Calculated properties

r²SCAN run on Hf4InSn [Cmmm] finished: energy of formation = -0.26 eV per atom